{"compound": "A15 Fe", "system": "(001)-plane biaxial strain: +2.4%", "method": "MEAM (force field)", "remark": "without LO-TO splitting", "highest-frequency Γ mode without LO–TO splitting [cm^-1]": 395}
{"compound": "CaSbO2Cl", "space_group": "P2_1/m", "system": "(001)-plane biaxial strain: -1%", "method": "evGW@r2SCAN", "calculated Eg [eV]": 5.6}
{"compound": "BiSbS3", "space_group": "P21/m", "method": "HSE06 hybrid DFT", "S-site bond distance averaged over the first neighbor shell [angstrom]": 2.862}
{"compound": "Hg6S2TeSe3", "space_group": "P1", "method": "Stillinger-Weber (force field)", "GH [GPa]": 19.49, "Hill-averaged Young's modulus [GPa]": 52.27, "maximum phonon frequency at Γ (simulation cell) [cm^-1]": 337.7, "alloy formation enthalpy from the Cmc21 parent compounds Hg3SSe2 and Hg3STe2 [meV per atom]": 2.837, "Poisson's ratio (Hill)": 0.341, "polycrystalline longitudinal elastic wave velocity vl [km s⁻¹]": 3.160}